According to DFT-PBEsol, neutral V_Ga (9-fold site) in CaNiGa₆ (P4/mmm) (32 atoms per supercell) has a density of states within about 0.4 eV of the Fermi level of 0.322 states/eV per atom.
At the HSE06+D3(BJ) level, Bi_Zr in ZrSnSe₄ (Cmc2₁) (substituted fraction x = 1/6) shows a calculated widest gap near the Fermi level of 0.853 eV and a calculated gap between filled and empty levels of 0.000 eV.
According to DFT (LDA), a neutral H interstitial in C (Fd-3m) (54-atom cell, from the pure elements) (remark: doubtful: it includes the strain energy of another functional's geometry) has a formation energy of 4.74 eV.
At the DFT-HSE06 level, AgCuAl₂Te₄ (I4̄2m) shows a formation energy of -0.48 eV per atom.
At the DFT-HSE06 level, S substituting for P in Ti2PBi (P63/mmc) (1 in 8) (remark: doubtful: it includes the strain energy of another functional's geometry) shows a substitution energy of -0.27 eV.
At the MACE-MPA-0 (machine-learned potential) level, Ta₂Mo₅ (R3̄m) (remark: without LO-TO splitting) shows a highest zone-center phonon frequency of 231 cm⁻¹.
According to r2SCAN+SOC, Al_Pt in CaPtGe (Imm2) (substituted fraction x = 1/8) has a density of states within about 0.4 eV of the Fermi level of 0.290 states/eV per atom.
According to DFT-PBEsol, IrSbP(010) (P2₁/c) (thickness t = 12.3 Å) has a calculated smallest direct gap of 0.364 eV.